{"compound": "AgZn3InS5", "space_group": "P1, #1", "system": "substitutional Se impurity at the S site (SeS) (site 2 of 10), 1 of 20 replaced", "method": "PET-OMat-S (machine-learned potential)", "substitution energy [eV]": 0.23}
{"compound": "Sr2PdZnAl6", "space_group": "R-3, #148", "system": "substitutional Pb impurity at the Al site (PbAl), 1 of 24 replaced", "method": "DFT-LDA", "remark": "doubtful: it includes the strain energy of another functional's geometry", "substitution energy [eV]": 0.79}
{"compound": "Bi2O2Se", "space_group": "I4/mmm, #139", "system": "substitutional Fe impurity at the Bi site (FeBi), 1 of 10 replaced", "method": "GGA-PBEsol", "substitution energy [eV]": 1.53}
{"compound": "HfAsP", "space_group": "P4/nmm", "system": "Zr substituting for Hf, 1 in 8", "method": "SCAN+rVV10", "remark": "doubtful: it includes the strain energy of another functional's geometry", "substitution energy [eV]": -0.36}